DFT results

Within PBE0, the neutral S vacancy (site 2 of 3) in BS<sub>4</sub>SrY (P2<sub>1</sub>/m) (28-atom cell) is found to have a calculated energy gap between occupied and unoccupied states of 2.063 eV.